bare Ir(111) slab, surface Ir atom (bonded to H and 9 Ir; level with the adsorbate-free surface's top heavy atom; one of 4 alike) beside reacted SiH3(NiPr2) (split into C6H14NSi (on Ir) and 3 × H (on Ir)), adsorption density 0.98 nm⁻²; PBEsol ΔSCF on r²SCAN+rVV10 geometries (remark: its lab check passed, but had no case like this; other products may be lower); iridium 4f7/2 electron binding energy below the Fermi level after calibration against a single experimental peak 60.39 eV; ΔE_B(Ir 4f7/2) relative to the substrate line -0.42 eV